DFT results

## CaBeH$_4$ (I4$_1$/a)
r2SCAN results
volume: 9.3 Å³ per atom

## Li$_2$BaO$_2$ (C2/m)
r2SCAN results
net moment: 0.00 μB per atom

## perovskite BaZrS$_3$
r²SCAN+rVV10 results
energy of formation: -2.17 eV per atom

## Li3AuTe2 (Ibam, #72)
HSE06 results
computed band gap: 1.88 eV

## SnO doped with sodium (10^19.56 cm⁻³) and lead (10^19.4 cm⁻³) at a growth temperature of 300 °C and an anion share of 1
VASP (PBEsol) results
log10 of the holes per cm³: 19.60
log10 of the solubility per cm³: 17.90
supersaturation: 0.233 eV

## SrAl$_2$S$_4$ (I$\bar{4}$)
HSE06 results
computed band gap: 5.02 eV

## Ba$_2$RhPt$_2$ (Cmce), (010) surface plane
r2SCAN results
surface energy: 0.58 J/m²

## Pa$_2$C$_2$BrCl (P4mm)
r2SCAN results
volume: 19.9 Å³ per atom

## Cs$_2$LiScCl$_6$ (R$\bar{3}$m)
HSE06 results
computed band gap: 5.41 eV

## Ge(111) terminated with 2/3 As and 1/3 P under +2.5% strain
Our DFT code (LDA) results
grafting energy: 0.468 eV per site
ionisation potential: 5.32 eV
electron affinity: 5.32 eV

## CsZnVO$_4$ (Pna2$_1$)
HSE06 results
computed least direct gap: 5.35 eV

## Hg$_2$SiO$_4$ (Fddd), (001) surface plane
r²SCAN+rVV10 results
semilocal ionisation energy: 7.16 eV
semilocal electron affinity: 5.33 eV